First-principles data

With r²SCAN, we obtain for Zr in Mo at 500 K a GB segregation free energy of -0.668 eV, a segregation energy at the most favorable site of -1.048 eV and a volume change per solute atom of 4.758 Å^3. Calculations on Ca in Ta at 900 K with r²SCAN yield a GB segregation free energy of -1.148 eV, a segregation energy at the most favorable site of -1.611 eV and a volume change per solute atom of 8.621 Å^3. With r²SCAN, we obtain for the C impurity in Pd at T = 900 K a GB segregation free energy of -0.090 eV, a segregation energy at the most favorable site of -0.477 eV and a volume change per solute atom of 8.588 Å^3. With r²SCAN, we obtain for In in Ti at 750 K a GB segregation free energy of -0.310 eV, a segregation energy at the most favorable site of -0.322 eV and a volume change per solute atom of 3.718 Å^3. Calculations on the Hg impurity in W at T = 750 K with r²SCAN yield a GB segregation free energy of -1.727 eV, a segregation energy at the most favorable site of -2.118 eV and a volume change per solute atom of 3.360 Å^3. With r²SCAN, we obtain for the Ni impurity in Rh at T = 450 K a GB segregation free energy of -0.205 eV, a segregation energy at the most favorable site of -0.256 eV and a volume change per solute atom of -2.646 Å^3. With r²SCAN, we obtain for the Bi impurity in Ta at T = 700 K a GB segregation free energy of -0.686 eV, a segregation energy at the most favorable site of -0.472 eV and a volume change per solute atom of 5.975 Å^3. With r²SCAN, we obtain for N in Ta at 600 K a GB segregation free energy of -0.738 eV, a segregation energy at the most favorable site of -0.707 eV and a volume change per solute atom of 6.428 Å^3. Calculations on Au in Mo at 750 K with r²SCAN yield a GB segregation free energy of -1.237 eV, a segregation energy at the most favorable site of -1.589 eV and a volume change per solute atom of 1.527 Å^3. With r²SCAN, we obtain for the C impurity in Au at T = 500 K a GB segregation free energy of -0.330 eV, a segregation energy at the most favorable site of -0.518 eV and a volume change per solute atom of 14.016 Å^3. Calculations on the Pt impurity in W at T = 800 K with r²SCAN yield a GB segregation free energy of -1.655 eV, a segregation energy at the most favorable site of -2.245 eV and a volume change per solute atom of -0.262 Å^3. With r²SCAN, we obtain for the Cl impurity in Cu at T = 650 K a GB segregation free energy of -1.073 eV, a segregation energy at the most favorable site of -1.339 eV and a volume change per solute atom of 8.566 Å^3. With r²SCAN, we obtain for Sc in Rh at 450 K a GB segregation free energy of -0.507 eV, a segregation energy at the most favorable site of -0.604 eV and a volume change per solute atom of 4.113 Å^3. With r²SCAN, we obtain for the Al impurity in Au at T = 700 K a GB segregation free energy of -0.383 eV, a segregation energy at the most favorable site of -0.325 eV and a volume change per solute atom of -2.907 Å^3. Calculations on the Zn impurity in Rh at T = 450 K with r²SCAN yield a GB segregation free energy of -0.208 eV, a segregation energy at the most favorable site of -0.320 eV and a volume change per solute atom of -0.241 Å^3. Calculations on Ir in Au at 700 K with r²SCAN yield a GB segregation free energy of -0.071 eV, a segregation energy at the most favorable site of 0.026 eV and a volume change per solute atom of -3.824 Å^3. Calculations on the Li impurity in Mo at T = 600 K with r²SCAN yield a GB segregation free energy of -0.605 eV, a segregation energy at the most favorable site of -0.920 eV and a volume change per solute atom of -2.855 Å^3.